Q: What does r2SCAN+rVV10 give for trigonal CaZn<sub>2</sub>(BO<sub>3</sub>)<sub>2</sub> in P-3?
A: The volume is 11.7 Å³/atom.

Task: estimate the r2SCAN result for hexagonal ScMgAu in P-62m.
Answer: volume 20.1 Å³/atom